- AlIn<sub>5</sub>P<sub>4</sub>Sb<sub>2</sub> (space group P3m1, No. 156), +1.5% uniaxial deformation along [1-100]: DFT (r2SCAN) min. optical phonon freq. at Γ (imag. as negative) 26.75 1/cm
- InRb<sub>2</sub>CsBr<sub>3</sub>Cl (space group Pm, No. 6): DFT (r2SCAN) (remark: doubtful) harmonic average of the effective mass of holes over crystal directions 2.453 m_0
- ordered Ta<sub>1.5</sub>Nb<sub>0.5</sub>Cr (space group P4/mmm, No. 123), at the lattice parameters of Ta<sub>3</sub>NbMo<sub>2</sub>: DFT (LDA) calculated energy gap 0.00 eV
- MnTiBa<sub>2</sub>O<sub>6</sub> (space group Fm-3m, No. 225): PET-OMat-S (machine-learned potential) (remark: not the ground state; without LO-TO splitting) highest optical phonon frequency at Γ 633 1/cm
- MgCd3STe3 (space group R3m): r2SCAN+D4 electron effective mass 0.16 m_0
- ordered Ti<sub>0.5</sub>Zr<sub>0.5</sub>Zn (space group P4/mmm, No. 123): DFT (PBEsol) min. optical phonon freq. at Γ (imag. as negative) 150.0 1/cm
- OsGa3 (space group P42/mnm), +2.4% biaxial strain in the (001) plane: DFT (PBEsol) total energy per atom referenced to zero strain 13.21 meV/atom, ⟨σ<sub>∥</sub>⟩ (tension positive) 4.813 GPa
- strontium zincate (space group P3<sub>1</sub>21, No. 152): hybrid DFT (HSE06) K<sub>0</sub> 100 GPa
- RuMo<sub>3</sub>CN (space group C2, No. 5): hybrid DFT (HSE06) V/N 11.7 A^3/atom
- MoW2N6 (space group C222): DFT (r2SCAN) a 5.807 Å, lattice parameter b 10.04 Å, unit cell dimension c 6.384 Å, density ρ 4.888 g/cm3, mean nearest-neighbour distance 1.839 Å, minimum first-shell coordination distance d<sub>min</sub> of Mo 1.835 Å
- CuGaSn (space group P4/nmm): r2SCAN+SOC calculated energy gap 0.00 eV
- ordered WS<sub>0.75</sub>Se<sub>1.25</sub> (space group P3m1, No. 156), ε<sub>biax</sub> = +1.2% in the (0001) plane: M08-SO calculated energy gap 2.88 eV
- AuAg<sub>3</sub>La<sub>2</sub>Si<sub>4</sub> (space group C222, No. 21), under 1.5 GPa: HSE12 DOS near E<sub>F</sub> (about ±0.2 eV) 0.182 states/eV per atom
- Al<sub>4</sub>Ni<sub>3</sub>Fe (space group P4/mmm, No. 123), ε<sub>biax</sub> = +2.4% in the (100) plane: SCAN+rVV10 V/N 11.8 A^3/atom
- ordered CdS<sub>0.6</sub>Se<sub>0.4</sub> (space group I-4m2, No. 119): DFT (r2SCAN) min. optical phonon freq. at Γ (imag. as negative) 36.20 1/cm
- scandium disilicide (space group I4<sub>1</sub>/amd, No. 141), at the lattice parameters of YSi<sub>2</sub>: DFT (PBEsol) bulk resistivity × MFP, c direction 9.813 10⁻¹⁶ Ω m²